{"compound": "a Si dangling bond (backed by two Si and one O) with added F near the interface of La-doped HfO2/SiO2 on Si(001)", "system": "0.5 Å into the Si from interface 1, the upper (001) face of Si against SiO2", "method": "HSE06", "remark": "one site in one model; the site was built around H, so may be tight; a lower structure may be missing; not checked against measurements", "energy required to remove the F atom to a free neutral atom at fixed defect charge 0 [eV]": 6.17, "F detachment energy to a free atom (electron chemical potential at the Si valence band top, positive if bound) [eV]": 5.95, "F binding energy with respect to the isolated atom, Fermi energy at the centre of the Si band gap (positive if binding is favourable) [eV]": 6.17, "binding energy Eb with respect to a free F atom (EF at the Si CBM, Eb > 0 if bound) [eV]": 6.16}